First-principles data

ωB97M-V//r2SCAN+rVV10 predicts that the reaction Zn(OH)* + F* → Zn vacancy + ZnF(OH)(g) at a top Zn atom (originally bonded to 4 F and 1 O) on fluorinated w-ZnO(101̄0) (11.9 F/nm²) (cell area 1.34 nm²) (remark: not checked against measurements; the surface is metastable, as it has a lower form) has a ΔE_des of the etch product of 2.99 eV.
RPBE//r2SCAN+rVV10 gives the reaction Ti(CH3)2* + 2 F* → Ti vacancy + TiF2(CH3)2(g) at a top Ti atom (originally bonded to 4 O and 2 F) on fluorinated anatase TiO₂(101) at an F density of 10.3 per nm² (cell area 1.16 nm²) (remark: not checked against measurements; a state may be metastable) a ΔE_des of the etch product of 0.59 eV.
ωB97M-V//r2SCAN+rVV10 predicts that the reaction AlH* + 2 F* → Al vacancy + AlHF2(g) at a top Al atom (originally bonded to 5 F) on amorphous AlF₃ (cell area 1.39 nm²) (remark: not checked against measurements; one site of one small amorphous model) has a ΔE_des of the etch product of 4.02 eV.
HSE06-D3(BJ)//r2SCAN+rVV10 predicts that the reaction Ni(PEt3)2* + 2 Cl* → Ni vacancy + NiCl2(PEt3)2(g) at a top Ni atom (originally bonded to 5 Cl) on (101̄4) facet of NiCl₂ (cell area 1.44 nm²) (remark: not checked against measurements; another spin state is close in energy) has a ΔE_des of the etch product of 2.05 eV.
HSE06-D3(BJ)//r2SCAN+rVV10 predicts that the reaction LaBr* + 2 F* → La vacancy + LaF2Br(g) at a top La atom (originally bonded to 9 F) on (0001) facet of LaF₃ (cell area 1.33 nm²) (remark: not checked against measurements) has a ΔE_des of the etch product of 6.14 eV.
HSE06-D3(BJ)//r2SCAN+rVV10 predicts that the reaction Al(PMe3)2* + 3 F* → Al vacancy + AlF3(PMe3)2(g) at a top Al atom (originally bonded to 2 O and 2 F) on amorphous Al₂O₃ (7.2 F nm⁻²) (cell area 1.11 nm²) (remark: not checked against measurements; a state may be metastable; crowded by its periodic images; one patch of a glass that a learned potential made; the surface is metastable, as it has a lower form) has a ΔE_des of the etch product of 2.95 eV.
HSE06-D3(BJ)//r2SCAN+rVV10 gives the reaction Hf(Me2amd)3* + Cl* → Hf vacancy + HfCl(Me2amd)3(g) (Me2amd = N,N'-dimethylacetamidinate) at a top Hf atom (originally bonded to 4 O and 3 Cl) on Cl-covered monoclinic HfO₂(1̄11), 9.2 Cl atoms/nm² (cell area 1.31 nm²) (remark: not checked against measurements; includes the strain of a crowded layer; may include a rearrangement of the surface) a ΔE_des of the etch product of 2.32 eV.
RPBE//r2SCAN+rVV10 predicts that the reaction InBr3* → In vacancy + InBr3(g) at a top In atom (originally bonded to 3 O and 3 F) on fluorinated bixbyite In2O3(111), with 3.4 F per nm² (1.78 nm² cell) (remark: not checked against measurements; a state may be metastable) has a ΔE_des of the etch product of 2.21 eV.
HSE06-D3(BJ)//r2SCAN+rVV10 gives the reaction Ga(acac)3* + 3 H* (on O) → Ga vacancy holding 3 H + Ga(acac)3(g) at a top Ga atom (originally bonded to 3 O) on bare β-Ga2O3(010) (1.37 nm² cell) (remark: not checked against measurements; crowded by its periodic images; the surface is metastable, as it has a lower form) a ΔE_des of the etch product of 4.37 eV.
ωB97M-V//r2SCAN+rVV10 predicts that the reaction Y* + 3 F* → Y vacancy + YF3(g) at a top Y atom (originally bonded to 8 F) on (010) facet of YF₃ (cell area 1.66 nm²) (remark: not checked against measurements) has a ΔE_des of the etch product of 6.66 eV.
RPBE//r2SCAN+rVV10 gives the reaction ScCl3* → Sc vacancy + ScCl3(g) at a top Sc atom (originally bonded to 6 F) on ScF3(100) at its sixfold site (1.62 nm² cell) (remark: not checked against measurements; a state may be metastable; includes a rearrangement of the surface; the vacancy's form may be peculiar to r2SCAN+rVV10) a ΔE_des of the etch product of 2.91 eV.
rev-vdW-DF2//r2SCAN+rVV10 gives the reaction HfCl* + 3 F* → HfF3Cl(g) at the added Hf atom (originally bonded to 6 F) on HfF₄(100) with a single extra HfF₄ formula unit (cell area 1.52 nm²) (remark: not checked against measurements) a ΔE_des of the etch product of 1.32 eV.
RPBE//r2SCAN+rVV10 predicts that the reaction Mg(HCOO)2* → Mg vacancy + Mg(HCOO)2(g) at a top Mg atom (originally bonded to 5 Cl) on (101̄4) facet of MgCl₂ (cell area 1.56 nm²) (remark: not checked against measurements) has a ΔE_des of the etch product of 1.43 eV.
rev-vdW-DF2//r2SCAN+rVV10 predicts that the reaction Y(CH3)3* → Y vacancy + Y(CH3)3(g) at a top Y atom (originally bonded to 3 O and 3 F) on fluorinated bixbyite Y2O3(111), with 3.1 F per nm² (1.94 nm² cell) (remark: not checked against measurements; a state may be metastable) has a ΔE_des of the etch product of 6.95 eV.
rev-vdW-DF2//r2SCAN+rVV10 predicts that the reaction In(CO)2* + 3 F* → In vacancy + InF3(CO)2(g) at a top In atom (originally bonded to 6 F) on InF3(01-12) (1.17 nm² cell) (remark: not checked against measurements; a state may be metastable) has a ΔE_des of the etch product of 2.77 eV.
r2SCAN+rVV10 predicts that the reaction Mg(acac)2* + 2 H* (on O) → Mg vacancy holding 2 H + Mg(acac)2(g) at a top Mg atom (originally bonded to 5 O) on adsorbate-free MgO(100) (cell area 1.41 nm²) (remark: not checked against measurements; a state may be metastable; crowded by its periodic images) has a ΔE_des of the etch product of 2.67 eV.
ωB97M-V//r2SCAN+rVV10 gives the reaction Al(CH3)3* → Al vacancy + Al(CH3)3(g) at a top Al atom (originally bonded to 4 F and 2 O) on amorphous AlOF (rebuilt surface, 1.39 nm² simulation cell) (remark: not checked against measurements; a state may be metastable; one site of one small amorphous model) a ΔE_des of the etch product of 2.29 eV.
ωB97M-V//r2SCAN+rVV10 predicts that the reaction Zr(NH3)* + 4 F* → Zr vacancy + ZrF4(NH3)(g) at a top Zr atom (originally bonded to 6 F) on (1̄11) crystal plane of beta-phase ZrF₄, as a surface (cell area 1.80 nm²) (remark: not checked against measurements; a state may be metastable) has a ΔE_des of the etch product of 2.91 eV.
RPBE//r2SCAN+rVV10 gives the reaction Hf(acac)2* + 2 F* → HfF2(acac)2(g) at the added Hf atom (originally bonded to 6 F) on HfF₄(100) with a single extra HfF₄ formula unit (cell area 1.52 nm²) (remark: not checked against measurements) a ΔE_des of the etch product of 0.19 eV.
HSE06-D3(BJ)//r2SCAN+rVV10 gives the reaction ZrBr4* → Zr vacancy + ZrBr4(g) at a top Zr atom (originally bonded to already come out onto the surface, 6.4 Å from its site, and has 6 F) on fluorinated monoclinic ZrO₂(1̄11) surface at a F coverage of 18.0 nm⁻² (rebuilt surface, 1.33 nm² simulation cell) (remark: not checked against measurements; a state may be metastable; includes a rearrangement of the surface; the surface has many rebuilt forms, and lower ones may exist; the surface is metastable, as it has a lower form) a ΔE_des of the etch product of 2.37 eV.
RPBE//r2SCAN+rVV10 predicts that the reaction Co(OCH3)2* → Co vacancy + Co(OCH3)2(g) at a top Co atom (originally bonded to 5 Cl) on (101̄4) facet of CoCl₂ (cell area 1.49 nm²) (remark: not checked against measurements) has a ΔE_des of the etch product of 1.14 eV.
ωB97M-V//r2SCAN+rVV10 predicts that the reaction CdCl* + F* → Cd vacancy + CdFCl(g) at a top Cd atom (originally bonded to 7 F) on (111) facet of CdF₂ (cell area 1.50 nm²) (remark: not checked against measurements) has a ΔE_des of the etch product of 4.61 eV.